Computed values

DFT-r2SCAN run on GeHg₄Se₈Ti in C2, #5 finished: V/N = 27.7 Å3/atom
DFT-PBEsol run on CdHgS₅Zn₃(112̄0) surface in R3m, #160, film thickness 5.9 Å finished: computed minimum direct energy gap = 1.771 eV
DFT-PBE run on GeNi₂Si(1 0 0) surface in Pmn2₁, #31, film thickness 6.8 Å finished: average nearest-neighbor distance = 2.295 Å, slab thickness between the outermost nuclei = 5.183 Å, shortest interatomic distance = 2.246 Å
DFT-PBEsol run on scandium orthoaluminate (ScAlO₃) in R32, #155, neutral oxygen vacancy defect (VO) (next to 2 Al), 40-atom supercell, referenced to the pure elements finished: formation enthalpy = 6.78 eV
DFT-PBEsol run on t-tellurium(101̄1) surface, film thickness 14.8 Å (remark: doubtful) finished: average nearest-neighbor distance = 2.808 Å, shortest interatomic distance = 2.645 Å
DFT-PBE run on As₂Ir₂La(1 0 0) surface in P4/nmm, #129, film thickness 6.5 Å finished: surface energy per unit area = 1.01 J m-2
WC run on Br₄PbSn in C2/m, #12, freestanding sheet, 2-layer slab finished: ionization potential (IP) = 6.54 eV
DFT-r2SCAN run on FeMoSi2, (001) film, about 9 Å thick (on the ordered crystal's own axes), with Ta for the outermost Mo (remark: doubtful) finished: electron work function = 3.55 eV
SevenNet-0 (machine-learned potential) run on AlAs₂Ga₂Sb(0 1 0) surface in Imm2, #44, film thickness 6.2 Å finished: surface energy per unit area = 0.48 J m-2
DFT-PBE run on AlLi₂Pd in F4̄3m, #216 (remark: doubtful) finished: N(E) within ~0.4 eV of E_F = 0.379 states/eV per atom
RPBE run on MnP-type platinum monosilicide finished: N(E) within ~0.2 eV of E_F = 0.226 states/eV per atom
DFT-r2SCAN run on IrCu5Al4 in C2/m, (010) surface, 4.0 Å film finished: computed E_g = 0.00 eV
revTPSS run on Cd₃Ga₂O₈Sn in Cm, #8 (remark: doubtful) finished: harmonic mean of the directional hole effective masses = 1.268 mₑ
DFT-r2SCAN run on aluminium niobate (AlNbO₄) in Pbcn, #60, substitutional tin impurity at the aluminum site (SnAl), substitution level 1/8 finished: substitution energy = 5.69 eV
DFT-r2SCAN run on HfO₈Sn₃ in Cmmm, #65, substitutional bismuth impurity at the tin site (BiSn) (site 1 of 2), substitution level 1/6 (remark: doubtful) finished: cell spin magnetic moment = 0.499 Bohr magnetons, highest spin moment of any atom = 0.100 Bohr magnetons
PBE+D3(BJ) run on NbSTe in R3m, #160, freestanding sheet, 3-layer slab (remark: doubtful) finished: electron work function = 4.89 eV
revPBE run on KH in Fm-3m, (001) surface, 11.2 Å film (remark: doubtful: the cell, or its vacuum, may be too small for this result) finished: EA = 0.77 eV
DFT (LDA) run on GaInSSe, freestanding sheet (remark: doubtful) finished: ionization potential (IP) = 5.94 eV
DFT-PBEsol run on NaCl-type tin monoarsenide(1 1 0) surface, film thickness 10.1 Å (remark: doubtful) finished: N(E) within ~0.2 eV of E_F = 0.677 states/eV per atom
vdW-DF-cx run on β-trisilicon tetranitride(0001) surface, film thickness 4.4 Å finished: EA = 4.62 eV [experiment: Si3N4 (amorphous): electron affinity 2 eV]
DFT-PBE run on GeSi₃Ti₂(1 0 0) surface in C2, #5, film thickness 8.4 Å finished: N(E) within ~0.2 eV of E_F = 0.474 states/eV per atom
DFT (LDA) run on As₂GaIn₂Sb(112̄0) surface in P3m1, #156, film thickness 8.8 Å (remark: doubtful: it includes the strain energy of another functional's geometry) finished: surface energy per unit area = 0.61 J m-2
MACE-MPA-0 (machine-learned potential) run on Ni12Al2BiSb in Fmm2 finished: B_0 = 164 GPa
DFT-PBE run on GaAlN2 in R-3m, neutral N interstitial, 32-atom cell finished: cell spin magnetic moment = 0.990 Bohr magnetons, highest spin moment of any atom = 0.245 Bohr magnetons
MACE-MPA-0 (machine-learned potential) run on TaNb5O15 in P1 finished: transverse elastic wave velocity in the polycrystal = 2.782 km s⁻¹, Debye characteristic temperature from elastic data = 388.0 K
PET-OMAD-S (machine-learned potential) run on GeMg₂Se₃(112̄0) surface in P3̄m1, #164, film thickness 3.9 Å finished: surface energy per unit area = 0.35 J m-2
DFT-PBEsol run on Fe₂MnNi₉ in P3̄m1, #164 finished: net magnetization = 1.20 μB/atom
HSEsol run on As₅Ga₄In in Imm2, #44 (remark: doubtful: the result may owe much to the strain of another method's geometry) finished: computed minimum direct energy gap = 0.646 eV [experiment: Ga0.8In0.2As (alloy, F-43m): band gap 1.13 eV (film, 300 K, direct; epitaxial single crystal on (100) GaAs, n = 1e17-1e18 cm-3, electroreflectance)]
DFT-PBE run on GeSc₂Te₄(1 0 0) surface in I4̄m2, #119, film thickness 8.9 Å finished: EA = 4.15 eV
PBE+D3(BJ) run on Al2AsBi in P3m1, neutral Al vacancy (next to 1 As and 3 Bi), 36-atom cell finished: computed occupied-unoccupied gap = 0.000 eV
r²SCAN+D3(BJ) run on HfS₅SeSn₂ in P3m1, #156, neutral sulfur antisite on the selenium site (SSe), supercell size: 36 atoms finished: computed maximum gap around the Fermi energy = 1.248 eV, computed occupied-unoccupied gap = 1.248 eV
WC run on ScAlN2 in P3m1, (11-20) surface, 6.7 Å film finished: EA = 2.12 eV